compound, space group, case, method, result
HfZr₂N₃, "P3̄m1, no. 164", "+2.25% uniaxial strain along [0001], other dimensions held", GGA-PBE, mean distance to the closest neighbouring atom 2.287 Å; minimum first-shell distance around Zr 2.303 Å; maximum first-shell bond length around zirconium 2.345 Å
H2SO3, P1, on the lattice of H2SeO3, r2SCAN+D3(BJ), mean distance to the closest neighbouring atom 1.157 Å; mean distance between the sulfur site and the 3 closest atoms 1.560 Å
CdTiO2S, P4/mmm, on the lattice of PbTiO2S, GGA-PBE, mean distance to the closest neighbouring atom 2.250 Å; mean distance between the cadmium site and the 4 closest atoms 2.805 Å
W3GeSi5, Cm, "-3% biaxial strain in the (010) plane, other dimensions held", GGA-PBEsol, mean distance to the closest neighbouring atom 2.528 Å; minimum first-shell distance around Ge 2.555 Å; maximum first-shell bond length around germanium 2.622 Å
W₇Co, "C2/m, no. 12", on the lattice of W7Mo, r²SCAN, mean distance to the closest neighbouring atom 2.726 Å; mean distance between the cobalt site and the 8 closest atoms 2.748 Å
SnHfS₂Se₂, -, free-standing 2D crystal, r²SCAN, mean distance to the closest neighbouring atom 2.579 Å; z_max − z_min of the atomic positions 3.030 Å; unit-cell parameter a 3.718 Å; lattice parameter b 6.540 Å; mean distance between the hafnium site and the 6 closest atoms 2.624 Å
InGaAsSb, "Pmm2, no. 25", "+2.4% uniaxial strain along [100], other dimensions held", GGA-PBE, mean distance to the closest neighbouring atom 2.651 Å; minimum first-shell distance around Sb 2.690 Å; maximum first-shell bond length around antimony 2.845 Å
LaTi₂NbO₇, "Cmcm, no. 63", on the lattice of LaY2NbO7, GGA-PBE, mean distance to the closest neighbouring atom 1.996 Å; mean distance between the titanium site and the 7 closest atoms 2.390 Å
Al₂GaP₃, "Cc, no. 9", "+3% biaxial strain in the (001) plane, other dimensions held", GGA-PBEsol, mean distance to the closest neighbouring atom 2.389 Å; minimum first-shell distance around P 2.386 Å; maximum first-shell bond length around phosphorus 2.423 Å
HfSSe, "P6₃mc, no. 186", on the lattice of MoSSe, PBE+D3(BJ), mean distance to the closest neighbouring atom 2.515 Å; mean distance between the hafnium site and the 6 closest atoms 2.547 Å
CuO, "P4₂/mmc, no. 131", +4.5% shear strain between [110] and [001], GGA-PBE, mean distance to the closest neighbouring atom 1.952 Å; minimum first-shell distance around Cu 1.952 Å; maximum first-shell bond length around copper 1.965 Å
NiSi2, Fm-3m, +3.6% shear strain between [001] and [110], GGA-PBEsol, mean distance to the closest neighbouring atom 2.314 Å; minimum first-shell distance around Si 2.314 Å; maximum first-shell bond length around silicon 2.354 Å
Ga2AlN3, P3m1, "+1.5% biaxial strain in the (0001) plane, other dimensions held", GGA-PBEsol, mean distance to the closest neighbouring atom 1.938 Å; minimum first-shell distance around Al 1.906 Å; maximum first-shell bond length around aluminum 1.937 Å
MgZn2S3, Cc, +3.6% shear strain between [001] and [010], LDA, mean distance to the closest neighbouring atom 2.315 Å; minimum first-shell distance around Zn 2.293 Å; maximum first-shell bond length around zinc 2.315 Å
ordered Ge₀.₅Si₀.₅O₂, "C222₁, no. 20", +3.6% shear strain between [010] and [100], GGA-PBE, mean distance to the closest neighbouring atom 1.666 Å
ordered Hf₀.₂₅Zr₀.₇₅O₂, "I4̄2m, no. 121", "+2% uniaxial strain along [110], other dimensions held", GGA-PBEsol, mean distance to the closest neighbouring atom 2.077 Å; minimum first-shell distance around O 2.068 Å; maximum first-shell bond length around oxygen 2.092 Å
PbGeS2Se2, -, "sheet, +0.8% biaxial strain in its plane", GGA-PBE, mean distance to the closest neighbouring atom 2.566 Å; z_max − z_min of the atomic positions 3.332 Å; minimum first-shell distance around Se 2.581 Å; maximum first-shell bond length around selenium 2.823 Å
Co3Ag, Pmmm, on the lattice of Co3Pd, GGA-PBEsol, mean distance to the closest neighbouring atom 2.379 Å; mean distance between the silver site and the 12 closest atoms 2.601 Å
AgAu₂, "Cmcm, no. 63", on the lattice of PdAu2, GGA-PBE, mean distance to the closest neighbouring atom 2.873 Å; mean distance between the silver site and the 12 closest atoms 2.884 Å
ordered Hf₀.₅Ti₀.₅O₂, "I4̄m2, no. 119", "+2.4% biaxial strain in the (001) plane, other dimensions held", LDA, mean distance to the closest neighbouring atom 1.990 Å; minimum first-shell distance around O 1.962 Å; maximum first-shell bond length around oxygen 2.118 Å
WTe₂, -, "free-standing 2D crystal, +2% biaxial strain in its plane", GGA-PBEsol, mean distance to the closest neighbouring atom 2.720 Å; z_max − z_min of the atomic positions 3.566 Å; minimum first-shell distance around Te 2.720 Å; maximum first-shell bond length around tellurium 2.720 Å
CoAl₂, "Cmcm, no. 63", on the lattice of TiAl2, GGA-PBEsol, mean distance to the closest neighbouring atom 2.628 Å; mean distance between the cobalt site and the 12 closest atoms 2.880 Å
TaS₂, "P6₃/mmc, no. 194", on the lattice of TaSe2, PBE+D3(BJ), mean distance to the closest neighbouring atom 2.503 Å; mean distance between the sulfur site and the 3 closest atoms 2.503 Å
LiPdGa₂, "Fm3̄m, no. 225", on the lattice of LiPdAl2, GGA-PBEsol, mean distance to the closest neighbouring atom 2.618 Å; mean distance between the gallium site and the 8 closest atoms 2.618 Å